Calculated properties

Formula	Symmetry	Theory	Remark	Maximum zone-center phonon frequency (no LO-TO splitting) [cm-1]
ZrMoPt4Si6	Pm	PET-OMat-S (machine-learned potential)	without LO-TO splitting	396